First-principles data

compound	space group	case	method	change in total relaxation volume on association of the two defects [Å^3]	max. displacement of a matrix atom [Å]	net Bader charge of fluorine [e]	minimum F-Ni distance [Å]	displacement of F from the ideal lattice site [Å]	net Bader charge of oxygen [e]
NiSi (nickel monosilicide)	Pnma, #62	F-O pair (F off-centre on a vacant Si site and O off-centre on a vacant Ni site), MnP type structure, 96-site supercell, 2.45 Å apart, on lattice sites 2.31 Å apart, sharing no host neighbours, F beside 3 Ni, O beside 2 Si	r2SCAN	0.4	0.17	-0.72	1.98	0.70	-1.62